Calculated properties

1. germanium triphosphide [R3̄m, No. 166], (101̄4) slab: r2SCAN+D4 surface energy σ 0.50 J/m²
2. AlTi4N3 [P63/mmc], (10-11) surface: GGA-PBEsol surface energy σ 2.23 J/m²
3. LuTaP₂ (lutetium tantalum phosphide) [P6₃/mmc, No. 194], (101̄1) slab: r2SCAN meta-GGA surface energy σ 1.75 J/m²
4. HgCdTe2 [P213], (210) surface: r2SCAN meta-GGA surface energy σ 0.23 J/m²
5. Pb₃Bi₂Te₆ (lead bismuth telluride) [C2/m, No. 12], (111̄) slab: r2SCAN meta-GGA surface energy σ 0.20 J/m²
6. PbSc2Te4 [Pnma], (100) surface: r2SCAN meta-GGA surface energy σ 0.36 J/m²
7. SrCl₂F₄ [Fddd, No. 70], (311) slab: r2SCAN meta-GGA surface energy σ 0.22 J/m²
8. Sm5Ir3 [P4/ncc], (100) surface: r2SCAN meta-GGA surface energy σ 1.19 J/m²